Computed values

Calculations on Sm-substituted m-phase ZrO2 (P21/c) with a Sm cation fraction of 6.25% and a compensating O-vacancy fraction of 1.56% (stress-free, one quasi-random Zr30Sm2O63 cell) with DFT-HSE06 yield an εr^S (static, mean) of 19.3, a lowest principal static dielectric constant at constant strain of 16.7, an intermediate principal low-frequency dielectric constant at constant strain, ionic plus electronic of 19.7 and a highest principal static relative permittivity at constant strain of 21.4.
With DFT (LDA), we obtain for TiO2 in the anatase structure with Ti-site substitution of 4 Te per 8 f.u. (one quasi-random cell, stress-free, space group P1, the ideal anatase cell's axes a ≤ b, single domain at 0 K and fixed strain) (remark: the same calculation in r2SCAN+rVV10 missed its lab check; the anatase cell is partly reconstructed; functionals give different forms of the anatase cell; the cell is polar, so this may be a frozen ferroelectric's response) an avg. static dielectric constant κ of 35.6, a static dielectric tensor component εaa of 29.1, a static εr along b of 41.1 and a static relative permittivity along the c axis of 36.7.
Calculations on Pca2₁ Hf0.5Zr0.5O2 with 9.38% Sr on cation sites, compensated by vacancies on 4.69% of O sites (stress-free, one quasi-random Zr15Hf14Sr3O61 cell) with DFT-r2SCAN yield an εr^S (static, mean) of 25.1, a long-axis (a) static dielectric constant, strain-clamped of 21.9, an εb at fixed strain (static) of 25.4 and a static dielectric constant parallel to the polarization axis c at constant strain of 28.0.
With DFT (LDA), we obtain for tellurium-alloyed rutile TiO2 containing 1 Te in place of Ti per 8 formula units (stress-free, space group C2/m, the ideal rutile cell's axes a ≤ b, single domain at 0 K and fixed strain) (remark: the same calculation in r2SCAN+rVV10 missed its lab check; functionals disagree over twofold along one direction; functionals disagree on whether it's polar; the gap is narrow, which makes responses unsure; undoped rutile TiO2 comes out much too soft) an avg. static dielectric constant κ of 264, a static dielectric tensor component εaa of 226, a static εr along b of 226 and a static relative permittivity along the c axis of 340.
With r2SCAN+rVV10 with PBEsol's Born charges and ε∞, we obtain for TiO2 in the anatase structure with Ti-site substitution of 1 Sn per 8 f.u. ((101) film at +2% biaxial strain, space group Cm, the ideal anatase cell's axes, single domain at 0 K and fixed strain) (remark: this method missed its lab check) an avg. static dielectric constant κ of 61.7, a static dielectric constant εs normal to the film plane of 43.4, a static dielectric tensor component εaa of 48.6, a static εr along b of 112 and a static relative permittivity along the c axis of 24.7.
Calculations on P42/nmc tetragonal Hf0.5Zr0.5O2, Fe on 18.8% of cation sites, compensating O vacancies on 4.69% of O sites (stress-free, one quasi-random Hf13Zr13Fe6O61 cell) with r2SCAN+rVV10 (remark: this method missed its lab check; the tetragonal cell is distorted, and is tetragonal only on average) yield an εr^S (static, mean) of 28.7, a lowest principal static dielectric constant at constant strain of 22.3, an intermediate principal low-frequency dielectric constant at constant strain, ionic plus electronic of 28.1 and a highest principal static relative permittivity at constant strain of 35.7.
With DFT-r2SCAN, we obtain for polar orthorhombic (Pca21) ZrO2 with Sr on 6.25% of the cation sites and compensating vacancies on 3.12% of the O sites, with the dopants filling adjacent cation planes in turn, normal to the polar phase's b axis (stress-free, Zr30Sr2O62 cell) an εr^S (static, mean) of 26.3, a long-axis (a) static dielectric constant, strain-clamped of 23.8, an εb at fixed strain (static) of 26.7 and a static dielectric constant parallel to the polarization axis c at constant strain of 28.3.
Calculations on P42/nmc tetragonal Hf0.5Zr0.5O2, Zn on 9.38% of cation sites, compensating O vacancies on 4.69% of O sites (stress-free, one quasi-random Zr15Hf14Zn3O61 cell) with DFT-PBEsol (remark: the same calculation in r2SCAN+rVV10 missed its lab check; the tetragonal cell is distorted, and is tetragonal only on average) yield an εr^S (static, mean) of 27.1, a lowest principal static dielectric constant at constant strain of 24.6, an intermediate principal low-frequency dielectric constant at constant strain, ionic plus electronic of 27.2 and a highest principal static relative permittivity at constant strain of 29.4.
Calculations on V:ZrO2, monoclinic P21/c, with V on 12.5% and compensating vacancies on 3.12% of the cation sites (stress-free, one quasi-random Zr27V4O64 cell) with DFT-HSE06 yield an εr^S (static, mean) of 21.7, a lowest principal static dielectric constant at constant strain of 17.8, an intermediate principal low-frequency dielectric constant at constant strain, ionic plus electronic of 22.6 and a highest principal static relative permittivity at constant strain of 24.7.
With DFT-PBEsol, we obtain for Be-doped rock-salt MgO (1 Be replacing Mg in 16 formula units) ((001) film clamped to the lattice of VN, space group Cm, pseudocubic axes a ≤ b, single domain at 0 K and fixed strain) (remark: the same calculation in r2SCAN+rVV10 missed its lab check; r2SCAN+rVV10 misses the rise in permittivity seen in real (Be,Mg)O films) an avg. static dielectric constant κ of 12.1, a static dielectric constant εs normal to the film plane of 14.5, a static dielectric tensor component εaa of 10.9, a static εr along b of 10.9 and a static relative permittivity along the c axis of 14.5.
Calculations on HfO2 (Pca2₁) doped with Ce at 12.5% of the cation sublattice (stress-free, one quasi-random Hf28Ce4O64 cell) with DFT-HSE06 yield an εr^S (static, mean) of 23.4, a long-axis (a) static dielectric constant, strain-clamped of 20.3, an εb at fixed strain (static) of 24.7 and a static dielectric constant parallel to the polarization axis c at constant strain of 25.1.
With DFT-r2SCAN, we obtain for Ba-substituted m-phase ZrO2 (P21/c) with a Ba cation fraction of 3.12% and a compensating O-vacancy fraction of 1.56% (clamped to the polar phase's (001) plane at +1% biaxial strain, in its own lowest orientation, one quasi-random Zr31BaO63 cell) (remark: not checked against measurements) an εr^S (static, mean) of 21.6, a static κ normal to the film at fixed strain, long axis out-of-plane, 2-fold axis in-plane of 18.1, a ⟨ε∞⟩ of 4.86, a lowest principal static dielectric constant at constant strain of 17.7, an intermediate principal low-frequency dielectric constant at constant strain, ionic plus electronic of 23.2 and a highest principal static relative permittivity at constant strain of 24.0.
Calculations on t-phase Hf0.5Zr0.5O2 (space group P42/nmc) with 6.25 cation% Si (clamped to the polar phase's (001) plane at 0% biaxial strain, in its own lowest orientation, one quasi-random Hf15Zr15Si2O64 cell) with DFT-PBEsol (remark: the same calculation in r2SCAN+rVV10 missed its lab check; the tetragonal cell is distorted, and is tetragonal only on average; linear only in small fields) yield an εr^S (static, mean) of 32.0, an ε⊥ at constant strain (4-fold axis in-plane) of 36.7, a lowest principal static dielectric constant at constant strain of 20.1, an intermediate principal low-frequency dielectric constant at constant strain, ionic plus electronic of 31.8 and a highest principal static relative permittivity at constant strain of 44.1.
Calculations on monoclinic HfO2, space group P21/c (clamped to the polar phase's (101) plane at -1% biaxial strain, in its own lowest orientation) with DFT-PBEsol (remark: not checked against measurements; the monoclinic phase is strongly distorted; functionals disagree widely) yield an εr^S (static, mean) of 42.0, a static permittivity normal to the film (at fixed strain, with its long axis at about 45° to the film's normal, its twofold axis in the film's plane and the normal within its acute angle) of 28.6, a lowest principal static dielectric constant at constant strain of 16.6, an intermediate principal low-frequency dielectric constant at constant strain, ionic plus electronic of 27.1 and a highest principal static relative permittivity at constant strain of 82.4.
Calculations on m-phase Hf0.5Zr0.5O2 (P21/c) with a tin content of 6.25% of all cations (clamped to the polar phase's (111) plane at 0% biaxial strain, in its own lowest orientation, one quasi-random Hf15Zr15Sn2O64 cell) with DFT-r2SCAN (remark: not checked against measurements; the monoclinic phase is strongly distorted) yield an εr^S (static, mean) of 25.5, an εr,⊥ (static, clamped), long axis ~55° and twofold axis ~55° to the film's normal, normal within its acute angle of 21.4, a ⟨ε∞⟩ of 4.66, a lowest principal static dielectric constant at constant strain of 16.1, an intermediate principal low-frequency dielectric constant at constant strain, ionic plus electronic of 23.8 and a highest principal static relative permittivity at constant strain of 36.6.
With r2SCAN+rVV10 with PBEsol's Born charges and ε∞, we obtain for rutile-phase TiO2 ((110) film strained 25% of the way to the lattice of MoO2, space group Imma, the ideal rutile cell's axes a ≤ b, single domain at 0 K and fixed strain) (remark: this method missed its lab check; undoped rutile TiO2 comes out much too soft) an avg. static dielectric constant κ of 186, a static dielectric constant εs normal to the film plane of 147, a static dielectric tensor component εaa of 157, a static εr along b of 157 and a static relative permittivity along the c axis of 246.
Calculations on cation–anion codoped Pca2₁ ZrO2 (Y on 6.25% of cation sites, F on 3.12% of anion sites) (stress-free, one quasi-random Zr30Y2O62F2 cell) with DFT (LDA) yield an εr^S (static, mean) of 23.9, a long-axis (a) static dielectric constant, strain-clamped of 20.7, an εb at fixed strain (static) of 25.8 and a static dielectric constant parallel to the polarization axis c at constant strain of 25.2.
Calculations on niobium-doped tetragonal ZrO2 (P42/nmc), 12.5% of cation sites occupied by Nb, with compensating vacancies on 3.12% of cation sites (stress-free, one quasi-random Zr27Nb4O64 cell) with r2SCAN+rVV10 (remark: this method missed its lab check; the tetragonal cell is distorted, and is tetragonal only on average) yield an εr^S (static, mean) of 47.7, a lowest principal static dielectric constant at constant strain of 20.3, an intermediate principal low-frequency dielectric constant at constant strain, ionic plus electronic of 60.1 and a highest principal static relative permittivity at constant strain of 62.6.
With DFT-r2SCAN, we obtain for ZrO2 (Pca2₁) doped with Ce at 6.25% of the cation sublattice ((001) film at 0% biaxial strain, one quasi-random Zr30Ce2O64 cell) (remark: not checked against measurements) an εr^S (static, mean) of 27.2, a through-thickness static dielectric constant at fixed strain of 29.7, a ⟨ε∞⟩ of 5.16, a long-axis (a) static dielectric constant, strain-clamped of 22.8, an εb at fixed strain (static) of 29.1 and a static dielectric constant parallel to the polarization axis c at constant strain of 29.7.
With r2SCAN+rVV10 with PBEsol's Born charges and ε∞, we obtain for a (111) superlattice of perovskite SrTiO3 and SrSnO3 (3 and 1 cation planes in turn, stress-free, space group C2/m, pseudocubic axes a ≤ b ≤ c, single domain at 0 K and fixed strain) (remark: this method missed its lab check; omits the quantum motion that keeps real SrTiO3 non-polar) an avg. static dielectric constant κ of 110, an out-of-plane εs of 58.0, a static dielectric tensor component εaa of 96.4, a static εr along b of 117 and a static relative permittivity along the c axis of 117.
Calculations on m-phase Hf0.5Zr0.5O2 (P21/c) containing lanthanum at 12.5% and tantalum at 12.5% of all cations (stress-free, one quasi-random Hf12Zr12La4Ta4O64 cell) with DFT-PBEsol yield an εr^S (static, mean) of 22.2, a lowest principal static dielectric constant at constant strain of 17.6, an intermediate principal low-frequency dielectric constant at constant strain, ionic plus electronic of 23.2 and a highest principal static relative permittivity at constant strain of 25.7.
Calculations on tetragonal (P42/nmc) ZrO2 co-doped with 6.25 at.% Lu and 6.25 at.% Ta (cation basis) (stress-free, one quasi-random Zr28Lu2Ta2O64 cell) with DFT (LDA) (remark: the same calculation in r2SCAN+rVV10 missed its lab check) yield an εr^S (static, mean) of 45.2, a lowest principal static dielectric constant at constant strain of 23.7, an intermediate principal low-frequency dielectric constant at constant strain, ionic plus electronic of 51.9 and a highest principal static relative permittivity at constant strain of 60.2.
Calculations on Pca2₁ Hf0.5Zr0.5O2 with 6.25% Sr on cation sites, compensated by vacancies on 3.12% of O sites ((001) film at 0% biaxial strain, one quasi-random Hf15Zr15Sr2O62 cell) with r2SCAN+rVV10 (remark: not checked against measurements) yield an εr^S (static, mean) of 23.2, a through-thickness static dielectric constant at fixed strain of 25.4, a ⟨ε∞⟩ of 4.77, a long-axis (a) static dielectric constant, strain-clamped of 20.8, an εb at fixed strain (static) of 23.4 and a static dielectric constant parallel to the polarization axis c at constant strain of 25.4.
With DFT (LDA), we obtain for the tetragonal P42/nmc phase of HfO2 with 12.5% of its cations replaced by Al, one adjacent cation plane after another along the c axis of the polar phase, and 3.12% of its O atoms removed for charge neutrality (stress-free, Hf28Al4O62 cell) (remark: the same calculation in r2SCAN+rVV10 missed its lab check; the tetragonal cell is distorted, and is tetragonal only on average) an εr^S (static, mean) of 27.5, a lowest principal static dielectric constant at constant strain of 17.3, an intermediate principal low-frequency dielectric constant at constant strain, ionic plus electronic of 29.5 and a highest principal static relative permittivity at constant strain of 35.6.